r2SCAN+rVV10 gives Ca3Sb2 (P-3m1) a nearest neighbours (Ca–Sb) of 3.08 Å. r2SCAN predicts that Fe3Ni20B6 (Fm-3m) has a nearest neighbours (Ni–B) of 2.06 Å and a nearest neighbours (Fe–Ni) of 2.37 Å. r2SCAN predicts that VRh2Zn (Pmmm) has a nearest neighbours (V–Rh) of 2.57 Å and a nearest neighbours (Rh–Zn) of 2.61 Å. r2SCAN gives PdAgAuSn2 (P4/nmm) a nearest neighbours (Pd–Sn) of 2.67 Å, a nearest neighbours (Ag–Ag) of 2.74 Å and a nearest neighbours (Au–Sn) of 2.83 Å.